solid Li(hmds)(C5H13NO) (C5H13NO has SMILES COCCN(C)C) (crystalline molecular solid, P21/c, 4 formula units per primitive unit cell, crystallographic disorder removed in the model) was studied in rev-vdW-DF2, where its mean Li-N bond length equals 1.986 Å, its mean Li-O bond length equals 1.959 Å, its shortest intermolecular H-H contact equals 2.25 Å, its shortest intermolecular C-H contact equals 2.87 Å and its shortest intermolecular C-C contact equals 3.56 Å.